DFT results

1. InGaZnO4 (amorphous), Zn atom (with a share of the trapped electrons; neighbours O at 1.96, 1.97 and 1.97 Å; nearest metal In at 2.73 Å; 2.45 Å from the defect) at interstitial H (charge -1; as a hydroxyl; nearest metals Zn at 2.4 Å, Zn at 2.6 Å, In at 2.8 Å, In at 2.8 Å and In at 2.9 Å): HSE06 on r²SCAN geometries (remark: such values missed their lab check; a learned potential made the glass; it may ionize in a larger cell; metals trap two of the electrons, and in HSE06 such forms are almost never as stable as charge +1) ⁶⁷Zn quadrupole coupling constant (C_Q) -13.3 MHz, EFG asymmetry parameter η 0.36